Simulation summary

formula & space group & case & method & remark & result \\
\hline
rhombohedral Al$_5$GaPAs$_5$ & No. 146 & neutral vacancy on the As sublattice (V$_\text{As}$) (site 2 of 3), simulation box of 24 atoms & DFT (PBEsol) & - & calculated largest spacing between adjacent energy levels near the Fermi level 0.236 eV; calculated highest occupied to lowest unoccupied eigenvalue gap 0.000 eV \\
Heusler AlCu$_2$Ti & - & Co substitutional on Al (Co$_\text{Al}$), substitution level 1/8 & r2SCAN meta-GGA & doubtful & net spin magnetisation per cell 2.342 μB \\
InCdSbSe & - & thin (11$\bar{2}$0)-oriented layer, ≈9-Å-thick layer with the outermost Sb substituted by As, indices in the ordered crystal's lattice basis & DFT (PBEsol) & - & electron affinity (EA) 4.21 eV \\
orthorhombic WCr$_2$MnO$_8$(010) & No. 65 & 9.6 Å thin film & r2SCAN meta-GGA & not the ground state & surface formation energy 0.67 J/m2 \\
hexagonal Cu$_2$Ca$_2$PAs & No. 187 & - & DFT (PBEsol) & - & single-crystal elastic constant C33 90.98 GPa; single-crystal elastic constant C44 42.40 GPa; Voigt-Reuss-Hill Poisson ratio ν$_{VRH}$ 0.226; longitudinal sound speed in the polycrystalline material 5.546 km/s; shear sound speed (polycrystalline) 3.299 km/s; Debye temperature (elastic) 410.6 K \\
VW2Cr3 & P4/mmm & - & PBEsol+DMFT & - & maximum PM-phase persistent d-shell moment 0.141 μB; instantaneous d-shell moment (maximum over sites) 1.891 μB; quasiparticle mass renormalisation 1.195 \\
orthorhombic Ga$_2$CuAsSe$_2$(110) & No. 36 & 11.9 Å thin film & r2SCAN meta-GGA & - & electron affinity (EA) 3.93 eV \\
hexagonal InAuZr & No. 186 & - & DFT (PBEsol) & - & wavenumber of the lowest-lying optical phonon at the Brillouin zone centre (negative if imaginary) 67.55 cm⁻¹ \\
Ga6Al2NP7 & Cm & neutral Al vacancy (site 2 of 2), 48-atom cell & r²SCAN+D3(BJ) & doubtful & net spin magnetisation per cell 1 μB \\
ZrGe2O6 & C2/c & La substituting for Zr, 1 in 4 & HSEsol & - & calculated largest spacing between adjacent energy levels near the Fermi level 4.945 eV; calculated highest occupied to lowest unoccupied eigenvalue gap 0.409 eV; net spin magnetisation per cell 1 μB; max. atomic spin moment m$_s$ 0.344 μB \\
orthorhombic TlLi$_2$Cl$_3$(010) & No. 71 & 7.7 Å thin film & r2SCAN meta-GGA & - & electron affinity (EA) 2.76 eV \\
tetragonal Cd$_4$Pd$_2$Ni & No. 139 & - & PET-OMat-S (machine-learned potential) & - & modulus of rigidity (Hill average) 23.81 GPa; Hill-averaged Young's modulus 65.40 GPa; maximum zone-centre vibrational frequency of the computational cell 181.2 cm⁻¹; Voigt-Reuss-Hill Poisson ratio ν$_{VRH}$ 0.373; longitudinal sound speed in the polycrystalline material 3.485 km/s; shear sound speed (polycrystalline) 1.566 km/s \\
orthorhombic In$_2$Co(100) & No. 70 & 6.4 Å thin film & HISS & - & max. atomic spin moment m$_s$ 1.909 μB \\
GaV$_2$ & - & thin (110)-oriented layer, thickness ~11 Å, Al replacing the outermost Ga atoms & r2SCAN meta-GGA & - & total magnetic moment per atom 0.39 μB/atom \\
tetragonal AlWNbTi(110) & No. 99 & 9.2 Å thin film & HSE06 hybrid DFT & - & calculated band-gap energy 0.00 eV \\
NaPb2O6I & P21/c & N substituting for O (site 3 of 3), 1 in 24 & r2SCAN meta-GGA & - & net spin magnetisation per cell 1 μB; max. atomic spin moment m$_s$ 0.678 μB \\
CaLa2Cu2O6 & I4/mmm & - & HSE06 hybrid DFT & doubtful: it includes the strain energy of another functional's geometry & E$_f$ -2.30 eV atom⁻¹ \\
MgNb2Ir3 & P4/mmm & (101) surface, 11.3 Å film & rVV10 & - & near-Fermi-level density of states (DOS, window half-width ≈ 0.2 eV) 0.690 states/eV per atom \\
La2Mo2C3 & C2/m & (010) surface, 8.6 Å film & vdW-DF-cx & - & near-Fermi-level density of states (DOS, window half-width ≈ 0.2 eV) 0.509 states/eV per atom \\
tetragonal Fe$_2$GeSi(110) & No. 123 & 7.9 Å thin film & r2SCAN meta-GGA & - & surface formation energy 1.44 J/m2 \\
Rh3Pt & P63/mmc & (0001) surface, 6.6 Å film & r²SCAN+SOC & - & vacuum work function 5.36 eV \\
trigonal GST-427 & - & Bi substitutional on Te (Bi$_\text{Te}$) (site 4 of 4), substitution level 1/28 & rVV10 & - & substitution energy E$_{sub}$ 0.97 eV \\
cubic Sc$_4$P$_3$Se & No. 221 & - & HSEsol & - & average volume per atom 18.5 Å³/atom \\
cubic calcium metasilicate perovskite & No. 221 & Nb substitutional on Ca (Nb$_\text{Ca}$), substitution level 1/8 & r²SCAN+D3(BJ) & doubtful: the run may have ended in a false, metastable or unconverged electronic or spin state & calculated highest occupied to lowest unoccupied eigenvalue gap 0.000 eV \\
monoclinic ZnMg$_7$O$_8$ & No. 8 & neutral native O interstitial (O$_\text{i}$), relative to the pure elements, supercell of 32 atoms & SCAN & doubtful: it includes the strain energy of another functional's geometry & defect formation energy 1.28 eV \\
Ga2PAs & - & (010) film, about 14 Å thick ({11-20} on the underlying hexagonal axes) & HISS & - & calculated smallest direct gap 1.608 eV \\
rhombohedral Sc$_2$PAs & No. 166 & neutral Li interstitial defect (Li$_\text{i}$), relative to the pure elements, supercell of 28 atoms & HSE06 hybrid DFT & doubtful: it includes the strain energy of another functional's geometry & defect formation energy 0.62 eV \\
rhombohedral V$_3$HfC$_4$ & No. 166 & neutral Hf-on-vanadium antisite (Hf$_\text{V}$) (site 2 of 2), simulation box of 32 atoms & r2SCAN meta-GGA & - & mean radial displacement of the defect's first coordination shell (positive outward) 0.086 angstrom; largest atomic shift in the host crystal 0.086 angstrom \\
orthorhombic Cu$_3$Pt$_2$Co$_3$ & No. 47 & Ag substitutional on Cu (Ag$_\text{Cu}$) (next to 6 Co, 2 Cu and 4 Pt), substitution level 1/12 & r²SCAN+rVV10 & - & near-Fermi-level density of states (DOS, window half-width ≈ 0.4 eV) 0.503 states/eV per atom; spin polarisation in the vicinity of the Fermi level -52.77 %; net spin magnetisation per cell 27.03 μB; max. atomic spin moment m$_s$ 2.135 μB \\
trigonal In$_2$TeSe & No. 164 & freestanding sheet, 2 layers thick & PBEsol+D3(BJ) & - & IP 5.52 eV \\
SnPb & I-4m2 & - & DFT (PBEsol) & - & average volume per atom 29.2 Å³/atom \\
Mg7In & Fm-3m & neutral Mg vacancy (next to 12 Mg), 64-atom cell & MS-PBEl & - & near-Fermi-level density of states (DOS, window half-width ≈ 0.4 eV) 0.437 states/eV per atom \\